Calculated properties

Within transition-state theory on ωB97M-V//r2SCAN+rVV10, GaCl3 adsorbed on a full inhibitor layer of (dimethylamino)trimethylsilane (bound by SiMe3(NMe2) + H* → SiC3H9* + C2H7N; 2.5 per nm²) on amorphous HfO$_2$ surface with an OH density of 6.7 nm⁻² (lateral cell area 1.19 nm², under 10 Pa of gas) (remark: not checked against measurements; one patch of a glass that a learned potential made; with estimated vibrations) is found to have a log10 of the equilibrium fractional coverage of the molecular (non-dissociated) precursor state at 250 °C, ignoring its reactions of 0.0. HfCl4 adsorbed on a full inhibitor layer of (dimethylamino)trimethylsilane (bound by SiMe3(NMe2) + H* → SiC3H9* + C2H7N; 2.8 per nm²), less one molecule per cell, on native oxide of Co metal (wurtzite CoO(0001) model, 5.7 bridging OH groups per nm²) (lateral cell area 1.40 nm², under 10 Pa of gas) was studied in transition-state theory on optB88-vdW//r2SCAN+rVV10 (remark: not checked against measurements; this method nearly closes the oxide's gap; with estimated vibrations), where its log10 of the equilibrium fractional coverage of the molecular (non-dissociated) precursor state at 250 °C, ignoring its reactions equals 0.0. WF6 adsorbed on a full inhibitor layer of bis(dimethylamino)dimethylsilane (bound by SiMe2(NMe2)2 → SiC4H12N* + C2H6N*; 1.3 per nm²) on clean W(110) (lateral cell area 1.48 nm², under 10 Pa of gas) was studied in transition-state theory on optB88-vdW//r2SCAN+rVV10 (remark: not checked against measurements; the inhibitors move aside, over an unknown barrier; with estimated vibrations), where its log10 of the equilibrium fractional coverage of the molecular (non-dissociated) precursor state at 400 °C, ignoring its reactions equals -9.6. Within transition-state theory on r2SCAN+rVV10, HfCl4 adsorbed on a full inhibitor layer of (dimethylamino)dimethyl(octyl)silane (bound by SiMe2(nOct)(NMe2) → SiC12H28N* + ½ H2; 1.9 per nm²), less one molecule per cell, on clean Ru(0001) (lateral cell area 1.57 nm², under 10 Pa of gas) (remark: not checked against measurements; it binds more strongly between the inhibitors; the reference layer relaxed to a lower form; with estimated vibrations) is found to have a log10 of the equilibrium fractional coverage of the molecular (non-dissociated) precursor state at 250 °C, ignoring its reactions of -8.6. Within transition-state theory on rev-vdW-DF2//r2SCAN+rVV10, bis(cyclopentadienyl)nickel adsorbed on a full inhibitor layer of aniline (bound by aniline → C6H6N* + ½ H2; 5.4 per nm²) on clean Cu(111) (lateral cell area 1.48 nm², under 10 Pa of gas) (remark: not checked against measurements; with estimated vibrations) is found to have a log10 of the equilibrium fractional coverage of the molecular (non-dissociated) precursor state at 250 °C, ignoring its reactions of -10.0. Within transition-state theory on rev-vdW-DF2//r2SCAN+rVV10, tetrakis(dimethylamido)hafnium adsorbed on a full inhibitor layer of aniline (bound by aniline → C6H6N* + H*; 1.4 per nm²) on amorphous SiO$_2$ after drying, with exposed, strained Si and a free OH coverage of 1.4 per nm² (lateral cell area 1.45 nm², under 10 Pa of gas) (remark: not checked against measurements; one patch of a glass that a learned potential made; the slab has a lower form; with estimated vibrations) is found to have a log10 of the equilibrium fractional coverage of the molecular (non-dissociated) precursor state at 250 °C, ignoring its reactions of -3.7. Within transition-state theory on HSE06-D3(BJ)//r2SCAN+rVV10, Si(NCO)4 adsorbed on amorphous Si3N4 with 4.3 NH2 and 4.3 NH per nm² (1.16 nm² cell, gas at 10 Pa) (remark: not checked against measurements; one patch of a glass that a learned potential made; the slab has a lower form) is found to have a log10 of the equilibrium fractional coverage of the molecular (non-dissociated) precursor state at 250 °C, ignoring its reactions of -5.8. Within transition-state theory on r2SCAN+rVV10, dicarbonyl(methylcyclopentadienyl)(nitrosyl)molybdenum adsorbed on a full inhibitor layer of butanethiol (bound by BuSH → C4H9S* + ½ H2; 5.6 per nm²) on clean TiN(100) (lateral cell area 1.78 nm², under 10 Pa of gas) (remark: not checked against measurements; the reference layer relaxed to a lower form; with estimated vibrations) is found to have a log10 of the equilibrium fractional coverage of the molecular (non-dissociated) precursor state at 250 °C, ignoring its reactions of -10.7.